With RPA@r2SCAN, we obtain for SrPt2GaAl in I-4m2 a heat of formation of -0.91 eV/atom. Calculations on SnCd4Se2Te3 in R3m with GGA-PBEsol yield a density of 7.141 g/cm3, a mean NN distance of 2.919 Å, a cell parameter a of 4.175 Å, a c of 51.24 Å and an average nearest-neighbor distance at the 6-coordinate Cd site of 2.930 Å. Calculations on In3Al3As4P2 in Cm (at 0.5 GPa) with GGA-PBEsol yield a mean atomic volume of 24.3 Å³ per atom. Calculations on TiRh3 in Pm-3m (+1.2% biaxial strain in the (110) plane) with r²SCAN yield an average Fermi velocity of 4.128 10⁵ m/s, an energy relative to the unstrained structure of 5.806 meV atom⁻¹ and a ⟨σ_∥⟩ (tension positive) of 5.873 GPa. With HSE, we obtain for Sc5AsO4 in Immm a heat of formation of -2.44 eV/atom. With HSE, we obtain for KRuO3 in P21/c a maximum local spin moment of 0.494 μ_B. With HSE, we obtain for KNaPH in P3m1 (+3% uniaxial strain along [11-20]) a mean atomic volume of 23.7 Å³ per atom. With GGA-PBEsol, we obtain for Nb2Si3C5 in I-4m2 (-2.4% biaxial strain in the (001) plane) a density of states within about 0.2 eV of the Fermi energy of 0.266 states/eV per atom, an energy relative to the unstrained structure of 14.72 meV atom⁻¹ and a ⟨σ_∥⟩ (tension positive) of -8.510 GPa.